Calculated properties

Task: estimate the DD-r2SCAN result for a substitutional As impurity at the O site in monoclinic hafnium dioxide (4-fold Hf-coordinated O site, mean distance 2.20 Å, total magnetic moment 1 μB for q = +4 and 0 μB for q = +3) (remark: it has rearranged away from the named sites; one charge is never the lowest (negative U); an unsure charge correction; the host also self-traps holes; such values missed their lab check).
Answer: vertical emission energy for radiative capture of a hole by the defect in charge state +3 1.00 eV and vertical absorption energy for exciting a valence band electron to the defect at charge +4 2.89 eV